{"compound": "hexagonal-diamond germanium", "space_group": "P63/mmc", "system": "substitutional Be, doped with 25% beryllium", "method": "HSE06", "calculated energy gap between occupied and unoccupied states [eV]": 0.000}
{"compound": "Ca6Sn2NF", "space_group": "I4/mmm", "system": "Sb-for-Sn substitution, 1 of 6 replaced", "method": "PBEsol", "calculated energy gap between occupied and unoccupied states [eV]": 0.000}
{"compound": "Ga2Al4As5Sb", "space_group": "Cm", "system": "Ge-for-As substitution (site 2 of 5), 1 of 15 replaced", "method": "HSE06", "calculated energy gap between occupied and unoccupied states [eV]": 0.000}
{"compound": "LiSrCuF6", "space_group": "P312", "system": "Br substituting for F, 1 in 18", "method": "DD-RSH-CAM", "calculated energy gap between occupied and unoccupied states [eV]": 4.518, "total magnetic moment per cell [μ_B]": 6, "largest single-site spin moment (m_max) [μ_B]": 1.619}
{"compound": "calcium titanate-type magnesium aluminate", "system": "Ti-for-Al substitution, 1 of 12 replaced", "method": "LDA", "calculated energy gap between occupied and unoccupied states [eV]": 0.315}
{"compound": "Sn2Ge2S3Se5", "space_group": "P3m1", "method": "r²SCAN+D3(BJ)", "calculated energy gap between occupied and unoccupied states [eV]": 0.098}
{"compound": "Zn2CrAl3O8", "space_group": "R-3m", "system": "neutral Al vacancy, 28-atom cell", "method": "HSE06", "calculated energy gap between occupied and unoccupied states [eV]": 0.000, "total magnetic moment per cell [μ_B]": 3, "largest single-site spin moment (m_max) [μ_B]": 2.094}
{"compound": "Fr2PtCl6", "space_group": "Fm-3m", "system": "S substituting for Cl, 1 in 24", "method": "HSE03", "calculated energy gap between occupied and unoccupied states [eV]": 1.554, "total magnetic moment per cell [μ_B]": 1, "largest single-site spin moment (m_max) [μ_B]": 0.526}
{"compound": "Cd3Zn4S3Te4", "space_group": "R3m", "method": "WC", "calculated energy gap between occupied and unoccupied states [eV]": 0.000}
{"compound": "wolframite-type gallium niobate", "system": "Mo-for-Nb substitution, 1 of 8 replaced", "method": "HISS", "calculated energy gap between occupied and unoccupied states [eV]": 2.933, "total magnetic moment per cell [μ_B]": 1, "largest single-site spin moment (m_max) [μ_B]": 0.581}
{"compound": "α-cristobalite SiO2", "space_group": "P41212", "system": "neutral Si vacancy, 24-atom cell", "method": "GW (G₀W₀@r²SCAN)", "calculated energy gap between occupied and unoccupied states [eV]": 3.208}
{"compound": "Si6CGe5", "space_group": "C222", "system": "neutral Si vacancy (next to 4 Ge), 24-atom cell", "method": "GFN1-xTB (tight binding)", "calculated energy gap between occupied and unoccupied states [eV]": 0.000}